Calculations on tantalum monoarsenide [I41md, no. 109] (sheared by +4.5% between the [001] and [110] axes) with DFT-HSE06 yield an energy relative to the unstrained cell of 9.788 meV/atom and a shear stress of 4.363 GPa.